{"compound": "Ag₅Mg₅Ba₂", "space_group": "Pmmm, no. 47", "method": "SevenNet-0 (machine-learned potential)", "G_Hill [GPa]": 17.54, "polycrystalline Young's modulus (Hill) [GPa]": 46.11, "highest zone-center phonon frequency of the computed cell [cm-1]": 229.1, "Poisson's ratio (Voigt–Reuss–Hill average)": 0.314, "longitudinal sound velocity vl (polycrystalline) [km s⁻¹]": 3.543, "transverse sound velocity vt of the polycrystalline aggregate [km s⁻¹]": 1.845}
{"compound": "ordered InSe₀.₇₅S₀.₂₅", "space_group": "P-6m2, no. 187", "method": "r2SCAN+D3(BJ)", "a-axis length [Å]": 3.983, "cell length c [Å]": 33.59}